{"compound": "orthorhombic lead bromide iodide (PbIBr)", "space_group": "Pnma, orthorhombic", "method": "r2SCAN shifted to the HSE06 gap+SOC", "calculated blueshift of the absorption onset from the bandgap [eV]": 0.16, "lowest photon energy with direct absorption coefficient α_dir ≥ 10 μm⁻¹ [eV]": 2.83, "α at 589 nm (direct transitions only) [per μm]": 0.00, "ideal solar cell efficiency for a 0.5 μm thick absorber with direct absorption only [%]": 8.9}